DFT results

rhombohedral Ba2SrTeO6 in R-3 by HSE -> heat of formation -2.37 eV atom⁻¹
trigonal K2Li2Th3P4 in P3m1 by r²SCAN -> cell volume per atom 27.9 A^3/atom
orthorhombic TiSnO4 in Cmm2, temperature: 300 by r²SCAN -> four-phonon (4ph) share of scattering among the phonons responsible for heat transport at 300 K from the Peierls–Boltzmann equation in r2SCAN 12 %, phonon mean-free-path at a normalised accumulated thermal conductivity of 0.5 at 300 K (Peierls–Boltzmann equation, r²SCAN) 29.9 nm
ScFePtGa7 in I4mm by r²SCAN -> total magnetic moment per atom 0.00 μB/atom
monoclinic Ge2Cl3F in Cm by r2SCAN+rVV10 with independent particles and HSE06's gap, at long wavelengths -> IPA birefringence Δn(0) in the static limit 0.705, static refractive index in the independent-particle approximation 2.08
Zr2InC MAX phase in P63/mmc by r²SCAN -> mass density 6.98 g/cm³, energy above the lowest-energy combination of other phases -36 meV atom⁻¹, crystal binding energy relative to isolated atoms 6.18 eV atom⁻¹, electronic density of states at the Fermi level N(EF) 0.26 per eV per atom [expt.: density 7.1 g/cm³ (theoretical density from lattice parameters)]
HfTa8 in I4/mmm, wavelength: 885, thickness: 10 by r2SCAN, from the optical spectrum -> intraband plasma frequency 6.25 eV
CuHf2Se4Br in P-3m1 by HSE06+D3 -> computed electronic band gap 1.09 eV
tetragonal InPS4 in I-4 by r2SCAN+rVV10, averaged at 300 K -> mean hole effective mass mh* 0.978 m_e
rhombohedral lithium tetrasilicate (Li2Si4O9) in R3 by r²SCAN -> cell volume per atom 14.0 A^3/atom
orthorhombic Y4GaGe3 in Pmm2 by r²SCAN -> mass density 5.81 g/cm³, energy above the lowest-energy combination of other phases 10 meV atom⁻¹, crystal binding energy relative to isolated atoms 4.81 eV atom⁻¹, electronic density of states at the Fermi level N(EF) 0.52 per eV per atom
monoclinic SrCa(TeO3)2 in P21/m by DD-r2SCANH with spin-orbit coupling -> minimum direct energy gap less the fundamental gap with the dielectric-dependent hybrid DD-r²SCANH 0.21 eV
OsSb2 in Pnnm, temperature: 300, grain: 50 by r²SCAN -> highest principal lattice thermal conductivity (LTC) at 300 K from an r2SCAN phonon BTE calculation 26.88 W/m-K, κ_lat along the lowest-conductivity axis (T = 300 K, BTE, r²SCAN) 24.55 W/m-K, ratio of κL in the most conductive direction to that in the least conductive at 300 K (Boltzmann transport, r²SCAN) 1.09, r2SCAN-BTE orientationally averaged lattice thermal conductivity at 300 K in the isotopically pure limit 26.38 W/m-K, mean relative phonon linewidth at 300 K (BTE, r2SCAN) 0.3 %, off-diagonal share of the lattice thermal conductivity at 300 K from r2SCAN Boltzmann transport 0.0 %
rhombohedral CuPaCl6 in R-3 by GGA-PBEsol -> heat of formation -1.51 eV atom⁻¹
trigonal LaIrI in P-3m1 by r2SCAN+rVV10 -> cell volume per atom 31.8 A^3/atom
tetragonal Li2BeSiTe4 in I-4 by r²SCAN -> mass density 4.23 g/cm³, energy above the lowest-energy combination of other phases -1 meV atom⁻¹, crystal binding energy relative to isolated atoms 3.20 eV atom⁻¹
SrAu2 in Imma by r²SCAN -> solar absorptance of a flat surface 46 %, plasmonic FOM (−Re ε/Im ε) at 633 nm 0.00, reflectance at 633 nm 41 %, visible light transmittance of a film 10 nm thick 35 %, reflectance contrast between polarisations at 633 nm 34 points, principal plasma energy ratio ħω_p,mid/ħω_p,max 0.94
alpha-bismuth monobromide by r2SCAN+rVV10 -> highest hole effective mass in any crystal direction 2.58 m_e, separation ΔE between the top valence band and the next lower band at the hole band edge 0.10 eV, closest approach in energy of the next band to the lowest conduction band in the vicinity of the CBM 0.01 eV, minimum splitting between the top two valence bands near the VBM 0.03 eV, average effective mass of the heavier carrier 0.62 m_e
triclinic NaVWO6 in P-1 by r²SCAN -> mass density 5.07 g/cm³, energy above the lowest-energy combination of other phases 3 meV atom⁻¹, crystal binding energy relative to isolated atoms 5.83 eV atom⁻¹
rhombohedral NaLiSnTeO6 in R3 by HSE -> computed electronic band gap 3.28 eV
rhombohedral cesium hexafluorotantalate (CsTaF6) in R-3, gap: HSE06, wavelength: 589, thickness: 500 by an independent-particle absorption spectrum (r2SCAN, shifted to HSE06's gap) (remark: on HSE06's gap) -> optical absorption coefficient α at 589 nm 0.00 per μm, theoretical maximum solar cell efficiency for a film 500 nm thick 0.0 %, n(589 nm) 1.50, birefringence Δn at 589 nm 0.012, reciprocal dispersive power 73.6
hexagonal Sc2TaSn2B4 in P-6m2 by r²SCAN -> total magnetic moment per atom 0.00 μB/atom
tetragonal ThPt2Al2 in I4/mmm, wavelength: 633, thickness: 10 by PBE, for the best-conducting or the mean polarisation -> first plasmon energy Ep (best-conducting or mean polarisation) 15.02 eV
tetragonal SrMgIn3 in I-4m2 by r²SCAN -> total magnetic moment per atom 0.00 μB/atom
Ca2MgNi3N3 in P42/mmc by PBEsol, at 300 K with vibrations -> V(300 K) from PBEsol including phonons 13.61 A^3/atom
trigonal GaSiP in P3m1 by r²SCAN -> heat of formation -0.32 eV atom⁻¹
skutterudite UPt4Ge12 by r²SCAN (remark: the magnetic order is undecided) -> total magnetic moment per atom 0.12 μB/atom
rhombohedral Na3VO3Se in R3c, gap: G0W0 by the Bethe-Salpeter equation (on r2SCAN's bands) -> lowest singlet exciton binding energy from the Bethe–Salpeter equation 2.033 eV, energy of the first bright exciton relative to the lowest singlet 328 meV, total oscillator strength f_tot of the first bright exciton 1.10 per nm³, oscillator strength f of the lowest-energy bright exciton, maximized over light polarization 3.3 per nm³, E(S1) − E(T1) 261.9 meV
tetragonal BaCdBiAs in I4/mmm by r2SCAN+rVV10, from the optical spectrum -> intraband plasma frequency 3.56 eV
monoclinic CsBiGe2O6 in Pm by r²SCAN -> heat of formation -1.66 eV atom⁻¹
Ga2S3 in C2 by GGA-PBEsol -> electronic part of the relative permittivity (εel) 6.69, minimum optical phonon frequency at q = 0 83 cm^-1, top of the phonon spectrum at Γ with the LO–TO correction applied 407 cm^-1, combined spectral width of the hyperbolic regions 106 cm^-1 [expt.: Ga2S3 (γ, F-43m): electronic permittivity 5.8 (298 K, infrared reflectivity)]
tetragonal CaOs2Si2 in I4/mmm by GGA-PBEsol -> ρ(300 K) 20.6 μΩ·cm